DFT results

Q: What does DFT-r2SCAN give for I trapped at a vacancy of Co in CoSi (space group P213) (I next to 6 Co and 7 Si, one Si atom moved from its own site to a site of Co)?
A: The smallest ħω of the three localized I modes in a rigid host lattice is 24 meV, the I vibrational energy ħω (middle of three modes, frozen host lattice) is 24 meV and the energy of the highest of the three local vibrational modes of I in a frozen host lattice is 27 meV.

Task: estimate the DFT-r2SCAN result for the V_Al–I complex in Ni<sub>2</sub>Al<sub>3</sub> (space group No. 164) (the lowest of the inequivalent Al sites, I next to 5 Ni and 6 Al).
Answer: smallest ħω of the three localized I modes in a rigid host lattice 16 meV, I vibrational energy ħω (middle of three modes, frozen host lattice) 16 meV and energy of the highest of the three local vibrational modes of I in a frozen host lattice 21 meV